Computed values

Compound  Space group  Case  Method  Result
AlB2-type VB₂  P6/mmm  -  r2SCAN  density of electronic states g(E) within roughly 0.2 eV on either side of the Fermi level 0.380 states/eV per atom; Fermi-surface average of vF 5.104 10⁵ m/s; unscreened plasma energy averaged over polarisation directions 6.151 eV; ωp (basal plane) 5.799 eV; bare c-axis plasma frequency ωp,c 6.801 eV; orientation-averaged ρλ product 7.251 10⁻¹⁶ Ω m²
MoTi  Pm-3m  -  LDA  density of electronic states g(E) within roughly 0.2 eV on either side of the Fermi level 1.594 states/eV per atom; Fermi-surface average of vF 4.410 10⁵ m/s; unscreened plasma energy averaged over polarisation directions 8.933 eV; orientation-averaged ρλ product 3.594 10⁻¹⁶ Ω m²
B1 TiC  -  uniaxially strained by -1.5% along [111], zero transverse strain  PW91  density of electronic states g(E) within roughly 0.2 eV on either side of the Fermi level 0.145 states/eV per atom
CrB-type NbB  Cmcm  -  PW91  density of electronic states g(E) within roughly 0.2 eV on either side of the Fermi level 0.236 states/eV per atom; Fermi-surface average of vF 5.949 10⁵ m/s